First-principles data

Task: estimate the a search for surface states (r2SCAN) result for ZnBeSi2N4 [I-4] (face: (1 1 0), atoms: as cut).
Answer: calculated part of the gap that surface states fill 2.92 eV, calculated reach of filled surface states into the gap 1.04 eV and calculated reach of empty surface states into the gap 1.88 eV

Task: estimate the DFT-r2SCAN result for the (100) surface of Mg3ZnTe4 [Pmn21].
Answer: surface energy 0.33 J/m²

Task: estimate the r2SCAN+rVV10 result for the BaZn2Sb2 (101) surface [Pnma].
Answer: surface energy 0.65 J/m²

Q: What does DFT-r2SCAN give for thallium bismuth sulfide [P-1] (spin-unpolarized)?
A: The energy of formation is -0.43 eV per atom.

Task: estimate the r2SCAN+rVV10 result for the In31RuTe16S32 (20-1) surface [Cm].
Answer: surface energy 0.56 J/m²

Task: estimate the DFT-r2SCAN result for Cu2CdSnSeS3 [Cm].
Answer: density 5.04 g/cm³, energy above competing phases 17 meV/atom and cohesive energy 3.44 eV/atom

Task: estimate the rev-vdW-DF2 result for La3Zn11 [Immm].
Answer: volume 19.2 Å³ per atom

Q: What does r2SCAN+rVV10 give for Hf4C3N [R-3m]?
A: The volume is 12.2 Å³ per atom.

Q: What does DFT-r2SCAN give for YHf3Ir2 [Pmc21]?
A: The shear modulus is 42 GPa and the Young's modulus is 113 GPa.

Q: What does the study of doping limits (r2SCAN, against HSE06's band edges) give for digallium tritelluride [Cc]?
A: The n-type doping limit below the conduction-band bottom is 0.17 eV and the p-type doping limit above the valence-band top is -0.19 eV.

Q: What does DFT-r2SCAN give for the Zr2Mn3Ir (02-21) surface [R-3m]?
A: The surface energy is 2.00 J/m².

Task: estimate the DFT-r2SCAN result for the La9Bi5O5 (001) surface [P4/n].
Answer: adsorption energy of whole H2 in r2SCAN -0.09 eV